First-principles data

formula  space group  case  functional  remark  result
triclinic C4N5S3  P-1  -  rev-vdW-DF2  -  N(E) within ~0.4 eV of E_F 0.185 states/eV per atom
Bi2Sn3As6  R3m  -  rSCAN  -  N(E) within ~0.4 eV of E_F 0.253 states/eV per atom
monoclinic V3Fe2Co3  Pm  -  DFT-PBEsol  doubtful  N(E) within ~0.4 eV of E_F 1.327 states/eV per atom; maximum atom-resolved spin moment 1.653 μ_B
tetragonal SrLaCu2Ge12  I4/mmm  -0.5% biaxial strain parallel to (100)  GAM  -  N(E) within ~0.4 eV of E_F 0.431 states/eV per atom
trigonal TiVPb2S8  P-3m1  -  r²SCAN+D3(BJ)  -  N(E) within ~0.4 eV of E_F 0.315 states/eV per atom; spin polarization around the Fermi energy 65.11 %; maximum atom-resolved spin moment 1.448 μ_B
orthorhombic VPd2Cu  Fmmm  -  optB86b-vdW  -  N(E) within ~0.4 eV of E_F 0.823 states/eV per atom; maximum atom-resolved spin moment 1.257 μ_B
tetragonal MnNi2As  P4/mmm  -1.6% biaxial strain parallel to (001)  MS-B86bl  -  N(E) within ~0.4 eV of E_F 0.490 states/eV per atom; spin polarization around the Fermi energy -5.44 %; maximum atom-resolved spin moment 3.201 μ_B
Au7In2Ga2  C2/m  at 15 GPa  DFT (LDA)  -  N(E) within ~0.4 eV of E_F 0.272 states/eV per atom
rhombohedral Ta4MoSSe9  R3m  -  r²SCAN+rVV10  -  N(E) within ~0.4 eV of E_F 0.511 states/eV per atom
Hf2NbFe4Ge4  Immm  no spin  DFT-r2SCAN  -  N(E) within ~0.4 eV of E_F 0.795 states/eV per atom; energy relative to the ferromagnetically initialized state 300.9 meV per Fe atom
trigonal SnSi5CGe5  P3m1  -  GFN1-xTB (tight binding)  -  N(E) within ~0.4 eV of E_F 0.145 states/eV per atom
tetragonal trinickel phosphide  -  -  DFT (LDA)  -  N(E) within ~0.4 eV of E_F 0.645 states/eV per atom
tetragonal FeBiO4  I4_1/a  at 6 gigapascals  DFT-r2SCAN  -  N(E) within ~0.4 eV of E_F 0.215 states/eV per atom; spin polarization around the Fermi energy 40.60 %; maximum atom-resolved spin moment 2.749 μ_B
tetragonal Hf3NbO8  P-4m2  -1.5% biaxial strain parallel to (001)  DFT-PBEsol  doubtful: the average over energy may be far from the value at the Fermi level itself, and can even change the other way  N(E) within ~0.4 eV of E_F 0.307 states/eV per atom
Cd4Pd6SnPb  C2/m  -  DFT-HSE06  -  N(E) within ~0.4 eV of E_F 0.306 states/eV per atom
monoclinic Ti2Ta3Si4  P2_1/c  in the unit cell of Hf2Ta3Si4  GAM  -  N(E) within ~0.4 eV of E_F 0.457 states/eV per atom